DFT results

* ZnGeAs2 (space group Pna21): HSE06 hybrid DFT computed energy band gap 1.06 eV [measured: ZnGeAs2 (chalcopyrite, I-42d): band gap = 1.16 eV]